DFT results

Crystal, Space group, System, Method, Remark, ²⁷Al isotropic hyperfine coupling constant [MHz], Axial hyperfine coupling constant b of ²⁷Al with A∥ = a + 2b [MHz]
alpha-Al2O3, R-3c, "C on O's site, charge +1, spin 1/2, about C1 symmetry, nucleus: Al with 5 O at 1.85 to 2.00 Å and 1 C at 2.06 Å, 2.06 Å from the atom with the most spin", PBEsol on HSE06 geometries, this charge is never the stable one; the isotropic part lacks core polarization, 47.7, 7.06